Computed values

When the (11$\bar{2}$0) facet of Ga15 Pb1 Sb15 Sn1 in R3m, no. 160 is calculated with r2SCAN+rVV10, the γ$_{surf}$ is 0.87 J/m^2.